a-InGaZnO4, O atom (neighbours Ga at 1.87 Å (which has 4 O), Zn at 1.90 Å (3 O), Zn at 1.99 Å (4 O), In at 2.36 Å (5 O); 2.94 Å from the defect) at an O vacancy (charge +2; the missing O was bonded to 1 Ga and 2 Zn; nearest metals Zn at 2.6 Å, Zn at 2.8 Å, Zn at 2.9 Å, Ga at 2.9 Å and Ga at 3.5 Å), broadening of 1 eV, energy axis shifted so the ZnO peak matches experiment; r²SCAN with a full core hole (remark: not checked against measurements; a learned potential made the glass); σ_peak (O K-edge absorption, 1st of 3 peaks): 1.21 Mb; O K-edge XAS peak cross-section (peak 2 of 3): 0.76 Mb; O K-edge absorption cross section at the 3rd of 3 peaks: 0.66 Mb
amorphous oxide with a metal composition of In:Ga:Zn = 1:1:2, O atom (neighbours Ga at 1.91 Å (which has 5 O), Zn at 2.08 Å (4 O), Zn at 2.09 Å (4 O), In at 2.21 Å (6 O); 2.25 Å from the defect) at an O vacancy (charge +2; the missing O was bonded to 1 In, 1 Ga and 2 Zn; nearest metals Zn at 1.7 Å, In at 2.3 Å, Ga at 2.5 Å, Zn at 3.1 Å and Zn at 3.3 Å), broadening of 1 eV, energy axis shifted so the ZnO peak matches experiment; r²SCAN with half a core hole (remark: not checked against measurements; a learned potential made the glass; includes a lasting rearrangement of the glass); σ_peak (O K-edge absorption, 1st of 3 peaks): 0.88 Mb; O K-edge XAS peak cross-section (peak 2 of 3): 1.31 Mb; O K-edge absorption cross section at the 3rd of 3 peaks: 0.50 Mb
amorphous oxide with a metal composition of In:Ga:Zn = 2:1:1, O atom (neighbours Ga at 1.88 Å (which has 4 O), Zn at 1.94 Å (4 O), Zn at 2.14 Å (4 O), Zn at 2.20 Å (4 O)), pristine structure from quench run 4, 1 eV line broadening, absolute energy scale set by the measured peak of ZnO; LAK with a full core hole on r²SCAN geometries (remark: not checked against measurements; a learned potential made the glass); σ_peak (O K-edge absorption, 1st of 2 peaks): 1.06 Mb; O K-edge XAS peak cross-section (peak 2 of 2): 0.38 Mb
amorphous In-Ga oxide (In:Ga = 3:1), O atom (neighbours Ga at 1.87 Å (which has 4 O), Ga at 2.05 Å (5 O), In at 2.10 Å (5 O)), defect-free, quenched sample 2, 1 eV broadening, energy scale calibrated to ZnO's measured peak; LAK with a full core hole on r²SCAN geometries (remark: not checked against measurements; a learned potential made the glass); σ_peak (O K-edge absorption, 1st of 3 peaks): 1.12 Mb; O K-edge XAS peak cross-section (peak 2 of 3): 0.67 Mb; O K-edge absorption cross section at the 3rd of 3 peaks: 0.40 Mb
amorphous In-Ga-Zn oxide (In:Ga:Zn = 1:3:6), O atom (neighbours Ga at 1.85 Å (which has 4 O), Ga at 1.96 Å (4 O), Zn at 2.05 Å (4 O), Zn at 2.13 Å (5 O)), defect-free, quenched sample 1, 1 eV broadening, energy scale calibrated to ZnO's measured peak; r²SCAN with half a core hole (remark: not checked against measurements; a learned potential made the glass); σ_peak (O K-edge absorption, 1st of 2 peaks): 1.39 Mb; O K-edge XAS peak cross-section (peak 2 of 2): 1.24 Mb
amorphous oxide with a metal composition of In:Ga:Zn = 1:1:4, O atom (neighbours Ga at 1.82 Å (which has 4 O), Zn at 1.92 Å (4 O), In at 2.15 Å (4 O); 2.68 Å from the defect) at an O vacancy (charge +2; the missing O was bonded to 2 Ga and 1 Zn; nearest metals Zn at 2.6 Å, Ga at 3.0 Å, Zn at 3.1 Å, Ga at 3.1 Å and In at 3.1 Å), broadening of 1 eV, energy axis shifted so the ZnO peak matches experiment; r²SCAN with a full core hole (remark: not checked against measurements; a learned potential made the glass; includes a lasting rearrangement of the glass); σ_peak (O K-edge absorption, 1st of 2 peaks): 1.08 Mb; O K-edge XAS peak cross-section (peak 2 of 2): 0.44 Mb
amorphous In-Ga-Zn oxide (In:Ga:Zn = 1:2:1), O atom (neighbours Ga at 1.83 Å (which has 4 O), Ga at 1.86 Å (5 O), In at 2.13 Å (5 O)), defect-free, quenched sample 3, 1 eV broadening, energy scale calibrated to ZnO's measured peak; r²SCAN with a full core hole (remark: not checked against measurements; a learned potential made the glass); σ_peak (O K-edge absorption, 1st of 2 peaks): 1.13 Mb; O K-edge XAS peak cross-section (peak 2 of 2): 1.07 Mb
amorphous indium gallium oxide with an atomic In:Ga ratio of 1:1, O atom (neighbours Ga at 1.82 Å (which has 5 O), In at 2.04 Å (6 O), In at 2.13 Å (6 O)), defect-free, quenched sample 2, rearranged to a lower-energy structure, broadened by 1 eV, energy axis aligned to the experimental ZnO peak; r²SCAN with a full core hole (remark: not checked against measurements; a learned potential made the glass); σ_peak (O K-edge absorption, 1st of 3 peaks): 0.93 Mb; O K-edge XAS peak cross-section (peak 2 of 3): 1.06 Mb; O K-edge absorption cross section at the 3rd of 3 peaks: 0.40 Mb
amorphous oxide with a metal composition of In:Ga:Zn = 3:1:2, O atom (neighbours In at 2.09 Å (which has 5 O), In at 2.16 Å (6 O), In at 2.19 Å (6 O); 3.59 Å from the defect) at an O vacancy (charge +2; the missing O was bonded to 2 In and 1 Ga; nearest metals Ga at 2.4 Å, In at 2.6 Å, Ga at 3.2 Å, In at 3.3 Å and Zn at 3.4 Å), broadening of 1 eV, energy axis shifted so the ZnO peak matches experiment; r²SCAN with half a core hole (remark: not checked against measurements; a learned potential made the glass); σ_peak (O K-edge absorption, 1st of 2 peaks): 1.12 Mb; O K-edge XAS peak cross-section (peak 2 of 2): 0.95 Mb
a-In2O3, O atom (neighbours In at 2.09 Å (which has 6 O), In at 2.14 Å (5 O), In at 2.17 Å (6 O), In at 2.20 Å (5 O); 3.01 Å from the defect) at an O vacancy (charge 0; the missing O was bonded to 4 In; nearest metals In at 1.6 Å, In at 1.8 Å, In at 2.2 Å, In at 2.5 Å and In at 3.6 Å), broadening of 1 eV, energy axis shifted so the ZnO peak matches experiment; LAK with a full core hole on r²SCAN geometries (remark: not checked against measurements; a learned potential made the glass); σ_peak (O K-edge absorption, 1st of 3 peaks): 0.74 Mb; O K-edge XAS peak cross-section (peak 2 of 3): 0.92 Mb; O K-edge absorption cross section at the 3rd of 3 peaks: 0.33 Mb
amorphous oxide with a metal composition of In:Ga:Zn = 4:1:1, O atom (neighbours Ga at 1.79 Å (which has 4 O), In at 2.09 Å (5 O), In at 2.10 Å (6 O)), pristine structure from quench run 2, 1 eV line broadening, absolute energy scale set by the measured peak of ZnO; r²SCAN with half a core hole (remark: not checked against measurements; a learned potential made the glass); σ_peak (O K-edge absorption, 1st of 3 peaks): 1.07 Mb; O K-edge XAS peak cross-section (peak 2 of 3): 0.76 Mb; O K-edge absorption cross section at the 3rd of 3 peaks: 0.55 Mb